Calculated properties

[r2SCAN] orthorhombic Ta5Ru6Rh (Immm, #71), Ge in dilute solid solution: ΔH_sol(Ge) = -1.48 eV, enthalpy of solution of Ge at saturation = -0.86 eV, Ge-induced volume change per dopant atom = -5.9 Å^3
[r2SCAN] hexagonal Ti2AlB2 (P-6m2, #187): calculated density = 3.99 g cm⁻³, ΔE vs. competing phases = 17 meV per atom, atomisation energy per atom = 5.90 eV atom⁻¹, DOS(EF) = 0.30 per eV per atom
[r2SCAN] MgMnBi (P21/m): mean atomic volume = 22.6 Å^3/atom
[r2SCAN] cubic carbon (C) (Fd-3m, #227): calculated density = 3.54 g cm⁻³, ΔE vs. competing phases = 113 meV per atom, atomisation energy per atom = 7.50 eV atom⁻¹; vs measured: density 3.52 g/cm³ (diamond, CVD), cohesive energy 171 kcal/mol (diamond, heat of sublimation)